Computed values

crystal & symmetry & case & theory & remark & result \\
\hline
a free-standing (101) film of 5 cation layers cut from polar orthorhombic (Pmn21) HfO2 & - & indexed on a 3.4 × 5.1 × 3.8 Å cell, bare, faces named by its polarization as cut & one-shot HSE06 on r²SCAN+rVV10 orbitals and geometries & not checked against measurements; the film left that phase as it relaxed, and what it became depends on the search & slab energy in excess of the bulk crystal divided by the total area of both surfaces 1.259 J m⁻²; ΔE$_{tot}$ w.r.t. the bulk P21/c phase 547.0 meV per cation \\
gaseous SiBrI2 & - & name: bromodiiodosilyl radical & ωB97M-V//ωB97X-D3(BJ) & - & proportion of I 5p character in the vertically ionised molecular orbital 35 %; proportion of Si 3p character in the vertically ionised molecular orbital 30 %; proportion of Si 3s character in the vertically ionised molecular orbital 19 %; proportion of Br 4p character in the vertically ionised molecular orbital 12 %; RMS radius of the orbital vacated by vertical ionization 2.2 Å \\
Mg$_{2}$Ir$_{5}$BeB$_{2}$ & P4/mbm & crystal structure from r2SCAN & PBEsol & - & mean Fermi velocity v$_{F}$ 6.28 ×10⁵ m/s \\
DEZn adsorbed on clean W(110) & - & intact molecule, surface coverage 0.88 nm^-2 & r²SCAN+rVV10 & at best metastable, as a reacted form is lower in r2SCAN+rVV10 & net Bader charge of the adsorbate -0.39 e; work function change upon adsorption -0.59 eV \\
titanium at a Σ13 (510)[001] symmetrical tilt grain boundary in body-centered cubic molybdenum & - & substitutional at Mo site, 3.95 solute atoms/nm² & r²SCAN + Landauer transport & this method missed its lab check on pure metals' clean boundaries; may not be converged & solute-induced increase in specific grain boundary resistance 0.097 fΩ m²; Sharvin-corrected specific resistance 0.685 fΩ m²; mean probability of electron backscattering at the interface 45.8 %; ballistic Landauer conductance per unit area 0.6690 ×10¹⁵ S/m² \\
amorphous InGaZnO4 & - & In atom (bonded to 6 O at 2.10 to 2.40 Å), defect-free, quenched sample 5 & r²SCAN & such values missed their lab check, which had only other elements; a learned potential made the glass & ¹¹⁵In C_Q -231 MHz; electric field gradient asymmetry parameter 0.43 \\
diamond cubic Si & - & Sn at a substitutional site paired with a C interstitial (Sn$_{\mathrm{Si}}$–C$_{\mathrm{i}}$), charge +1, spin 1/2, about Cs symmetry, nucleus: C with 3 Si at 1.78 to 1.83 Å, part of the defect and with the most spin & HSE06 & sensitive to the k-mesh; rough, as it's sensitive to the k-mesh & ¹³C hyperfine tensor eigenvalue with the smallest absolute value 6.71 MHz; ¹³C hyperfine tensor eigenvalue with the second-largest absolute value 7.52 MHz; ¹³C hyperfine tensor eigenvalue with the largest absolute value 155 MHz; core-polarization contribution to the ¹³C isotropic hyperfine coupling constant -58.4 MHz \\
NiAs-type NbS & - & crystal structure from r2SCAN & PBEsol + Boltzmann transport with a constant mean free path & not checked against measurements; the lattice has imaginary phonons at 295 K in one or more functionals & Δρ$_{⊥}$/ρ$_{0}$ (orbital, averaged over three axes, Bλ = 100 T·nm) 1.3 %; Δρ$_{⊥}$/ρ$_{0}$ (orbital, averaged over three axes, Bλ = 1000 T·nm) 31 %; orbital Δρ/ρ (B ∥ I, three-axis average, Bℓ = 100 T nm) 0.52 %; orbital Δρ/ρ (B ∥ I, three-axis average, Bℓ = 1000 T nm) 13 % \\
hcp Ru & P63/mmc & Ge on Ru's site & PBEsol & this method missed its lab check & ΔE$_{f}$ at a hydrostatic volume change ΔV/V$_{0}$ = -1.5% 27 meV; ΔE$_{f}$ at a hydrostatic volume change ΔV/V$_{0}$ = +1.5% -32 meV; formation energy relative to the unstrained crystal at -2% biaxial strain in the (001) plane -23 meV; formation energy relative to the unstrained crystal at +2% biaxial strain in the (001) plane -38 meV; change in defect formation energy at -1% strain under uniaxial stress along [100] -4 meV; change in defect formation energy at +1% strain under uniaxial stress along [100] -5 meV \\
α-cristobalite SiO2(101) with 4.9 single silanols per nm² & - & etch step (*O)3Si(OH) + HF(g) → (*O)2SiF(OH) + *OH (HF breaking the Si-O back bond, with a neighbouring group of the surface as the proton's relay), 1.63 nm² cell & r²SCAN+rVV10 & - & silicon-fluorine distance in the transition-state geometry, for the bond that forms 1.79 Å; O-H distance at the transition state (a bond that the reaction forms, shorter of two) 1.00 Å; O-H distance at the transition state (a bond that the reaction forms, longer of two) 1.30 Å; interatomic F-H distance in the activated complex (bond cleaved by the reaction) 1.64 Å; interatomic O-H distance in the activated complex (bond cleaved by the reaction) 1.17 Å; interatomic Si-O distance in the activated complex (bond cleaved by the reaction) 1.77 Å \\
gas-phase reaction Al(N(CH3)2)2I → Al(N(CH3)2)I + N(CH3)2 & - & - & a collision-limit estimate on r²SCAN-D4//PBE0-D3(BJ) with Lindemann falloff & not checked against measurements & log₁₀ k$_{ub}$ (s⁻¹), upper bound at T = 300 °C and p(N$_{2}$) = 100 Pa -10.9 \\
HfN & Fm$\bar{3}$m & Zn atom occupying a N lattice site (Zn$_{\mathrm{N}}$) & PBEsol on r²SCAN geometries & not checked against measurements & E$_{sol}$(Zn) vs. bulk Zn and N$_{2}$ 6.93 eV \\
O$_{2}$/α-Al$_{2}$O$_{3}$(0001) (clean surface) & - & intact molecule, surface coverage 0.73 nm^-2 & ωB97M-V//r²SCAN+rVV10 & not checked against measurements & adsorption energy, negative when adsorption is favourable -0.26 eV \\
the reaction SiH2CH3* → CH3* + SiH2* on Co/Si-terminated CoSi(100) & - & - & harmonic transition-state theory on rev-vdW-DF2 & this method missed its lab check on barriers & base-10 logarithm of the forward reaction rate constant in s⁻¹ at 200 °C 3.8; base-10 logarithm of the forward reaction rate constant in s⁻¹ at 300 °C 5.2; base-10 logarithm of the forward reaction rate constant in s⁻¹ at 400 °C 6.2; log₁₀(k_−1/s⁻¹), reverse step, per site with θ = 1 for each reacting adsorbate, T = 300 °C 7.7 \\
EtI adsorbed on bare Cu(111) & - & intact molecule, surface coverage 1.14 nm^-2 & r²SCAN+rVV10 & - & net Bader charge of the adsorbate 0.09 e; work function change upon adsorption -1.19 eV \\
the product complex of the gas-phase ligand exchange GaF3 + Zn(C2H5)2 → Ga(C2H5)F2 + Zn(C2H5)F & - & singlet & PW6B95-D3(BJ)//ωB97X-D3(BJ) & not checked against measurements & enthalpy change from the free reactants at 298 K -218.1 kJ/mol \\
surface step IrF* + H* → Ir* + HF* on the Ir(111) surface & - & - & rev-vdW-DF2 & this method missed its lab check; the saddle is only one stage's, and another may be higher; DFT didn't follow the whole path & activation barrier from reactants adsorbed at infinite separation 1.53 eV \\
fragmentation of a free In(PH$_{3}$) molecule into PH$_{3}$⁺ + In⁻ by inelastic electron scattering & - & - & B2GP-PLYP-D3(BJ)//ωB97X-D3(BJ) & not checked against measurements; an atom's spin-orbit lowering may be too small & thermochemical threshold E$_{th}$(0 K) 9.59 eV \\
gas-phase reaction Sr(C5Me5)2 + NH3 → Sr(C5Me5)(NH2) + C5Me5H & - & - & transition-state theory on ωB97M(2)//PBE0-D3(BJ) & not checked against measurements; the saddle lies below the separated products; the barrier from the reactants' complex may be much higher & decadic logarithm of the rate per molecule (s⁻¹) at T = 200 °C with 100 Pa of the co-reactant -4.9; decadic logarithm of the rate per molecule (s⁻¹) at T = 300 °C with 100 Pa of the co-reactant -3.6; decadic logarithm of the rate per molecule (s⁻¹) at T = 400 °C with 100 Pa of the co-reactant -2.7 \\
gaseous TaH2Cl⁺ & - & doublet, cation of: chlorodihydridotantalum & ωB97X-D3(BJ) & - & stockholder (Hirshfeld) charge on Ta 1.01 e; partial charge per H atom (Hirshfeld) -0.06 e; stockholder (Hirshfeld) charge on Cl 0.10 e; spin population (Hirshfeld) of the tantalum atom 0.98; Hirshfeld spin density on each hydrogen atom 0.00; spin population (Hirshfeld) of the chlorine atom 0.01 \\
ordered Hf$_{0.5}$Zr$_{0.5}$O$_{2}$ & P2$_{1}$ & Cr atom occupying a Hf lattice site (Cr$_{\mathrm{Hf}}$), ordered alloy, chemical potentials referenced to the elemental phases & HSE06 & a hybrid suits this metal reservoir poorly; not checked against measurements & formation energy E$_{f}$ of the defect with charge -2 for a Fermi level at the top of the valence band 12.15 eV \\
bilayer van der Waals heterostructure of WS$_{2}$ on MoS$_{2}$ with parallel alignment and AbA CaC stacking order & - & site letters run upward, anions uppercase, layers constrained to equal in-plane lattice constants, doped between two symmetric gate electrodes, Fermi statistics at 300 K, nuclei fixed & rev-vdW-DF2 & not checked against measurements & layer-resolved carrier fraction (layer 1 from the bottom, n$_{e}$ = 0.3×10¹³ cm⁻²) 0.93; layer-resolved carrier fraction (layer 2 from the bottom, n$_{e}$ = 0.3×10¹³ cm⁻²) 0.07; layer-resolved carrier fraction (layer 1 from the bottom, n$_{e}$ = 1×10¹³ cm⁻²) 0.86; layer-resolved carrier fraction (layer 2 from the bottom, n$_{e}$ = 1×10¹³ cm⁻²) 0.14; layer-resolved carrier fraction (layer 1 from the bottom, n$_{e}$ = 3×10¹³ cm⁻²) 0.73; layer-resolved carrier fraction (layer 2 from the bottom, n$_{e}$ = 3×10¹³ cm⁻²) 0.27 \\
substrate-free ZrO$_{2}$ film 5 cation layers thick, cut parallel to the (111) plane of the monoclinic P21/c crystal & - & 1-by-2 cell, both faces clean & LDA on r²SCAN+rVV10 geometries & not checked against measurements & surface formation energy (mean of both faces) 1.52 J m⁻²; ΔE$_{tot}$ w.r.t. the bulk P21/c phase 468.3 meV per cation; abs. face-to-face vacuum-level offset 0.00 eV \\
zinc-blende SiC & - & Sn atom occupying a C lattice site (Sn$_{\mathrm{C}}$), chemical potentials referenced to the elemental phases & rev-vdW-DF2 with HSE06 band edges & not converged with the cell's size; not checked against measurements & formation energy with the Fermi level at midgap 8.03 eV; ground-state defect charge for E$_{F}$ − E$_{V}$ = E$_{g}$/2 0.00 e \\